First-principles data

orthorhombic ZnInAlO4 in Cmcm, no. 63, p-type transport by HSE06 + SOC → Seebeck coefficient at 600 K (doping 1e+18 per cm³) 719 μV/K, Seebeck coefficient at 600 K (doping 1e+19 per cm³) 521 μV/K, Seebeck coefficient at 600 K (doping 1e+20 per cm³) 326 μV/K, Seebeck coefficient at 600 K (doping 1e+21 per cm³) 154 μV/K
antifluorite Mg2Ge, conduction electrons by r2SCAN + SOC (remark: The undoped crystal's own electrons and holes change the coefficient by 10 μV/K or more up to 10¹⁹ per cm³ at 600 K and up to 10¹⁹ at 900 K, and the second set's often at heavier doping and lower temperature too. Those values hang on the gap, and on giving electrons and holes the same relaxation time. r2SCAN usually makes a gap too narrow. HSE06 gives these bands a gap of 0.44 eV) → Seebeck coefficient at 600 K (doping 1e+18 per cm³) -208 μV/K, Seebeck coefficient at 600 K (doping 1e+19 per cm³) -313 μV/K, Seebeck coefficient at 600 K (doping 1e+20 per cm³) -152 μV/K, Seebeck coefficient at 600 K (doping 1e+21 per cm³) -62 μV/K